Computed values

r2SCAN on HSE06 geometries predicts that a Ca_Hf-Ta_Hf pair in baddeleyite-type HfO2 (charge -2, spin 1/2, about C1 symmetry, nucleus: Hf with 7 O at 2.04 to 2.24 Å, 3.58 Å from the atom with the most spin) has a Voronoi atomic spin population ρ of 0.004 electrons.